- Σ3 [1-10] (22-1)/(001) asymmetrical tilt grain boundary in bcc niobium: r2SCAN (remark: not checked against measurements) work of separation relative to the crystal's relaxed free surfaces 4.16 J/m^2, Griffith work of fracture of the perfect crystal on the boundary planes 4.90 J/m^2
- Σ5 (310)[001] symmetric tilt grain boundary in rutile SnO2: r2SCAN (remark: not checked against measurements) work of separation relative to the crystal's relaxed free surfaces 3.10 J/m^2, Griffith work of fracture of the perfect crystal on the boundary planes 4.27 J/m^2
- (11-20) twin plane in WC-type WC: r2SCAN (remark: not checked against measurements) work of separation relative to the crystal's relaxed free surfaces 5.26 J/m^2, Griffith work of fracture of the perfect crystal on the boundary planes 8.05 J/m^2
- hcp-Ru symmetric tilt GB, GB plane (30-37), tilt axis [1-210]: r2SCAN (remark: not checked against measurements) work of separation relative to the crystal's relaxed free surfaces 5.19 J/m^2, Griffith work of fracture of the perfect crystal on the boundary planes 6.77 J/m^2
- Σ13 (31-40)[0001] symmetric tilt grain boundary in hcp Os: r2SCAN (remark: not checked against measurements) work of separation relative to the crystal's relaxed free surfaces 5.83 J/m^2, Griffith work of fracture of the perfect crystal on the boundary planes 8.25 J/m^2
- Σ73 (981)[-111] symmetric tilt grain boundary in bcc W: r2SCAN (remark: not checked against measurements) work of separation relative to the crystal's relaxed free surfaces 5.37 J/m^2, Griffith work of fracture of the perfect crystal on the boundary planes 7.31 J/m^2
- Σ35 (513)[11-2] symmetric tilt grain boundary in rock-salt HfN: r2SCAN (remark: not checked against measurements) work of separation relative to the crystal's relaxed free surfaces 2.89 J/m^2, Griffith work of fracture of the perfect crystal on the boundary planes 4.85 J/m^2
- the Σ17 (410)[001] symmetric tilt grain boundary in fcc Al: r2SCAN (remark: not checked against measurements) work of separation relative to the crystal's relaxed free surfaces 1.64 J/m^2, Griffith work of fracture of the perfect crystal on the boundary planes 2.31 J/m^2
- (11-21)[1-100] symmetric tilt grain boundary in AlB2-type TiB2: r2SCAN (remark: not checked against measurements) work of separation relative to the crystal's relaxed free surfaces 5.34 J/m^2, Griffith work of fracture of the perfect crystal on the boundary planes 8.10 J/m^2
- Sigma 57 (558)[1-10] symmetrical tilt GB in tantalum with the bcc structure: r2SCAN (remark: not checked against measurements; may depend on the cell's size) work of separation relative to the crystal's relaxed free surfaces 4.83 J/m^2
- Σ17 (410) symmetric tilt CSL boundary about the [001] axis in fcc Au: r2SCAN (remark: not checked against measurements) work of separation relative to the crystal's relaxed free surfaces 1.78 J/m^2, Griffith work of fracture of the perfect crystal on the boundary planes 2.20 J/m^2
- Σ11 (332)[1-10] symmetric tilt grain boundary in rock-salt TaC: r2SCAN (remark: not checked against measurements; a lower structure may exist) work of separation relative to the crystal's relaxed free surfaces 5.58 J/m^2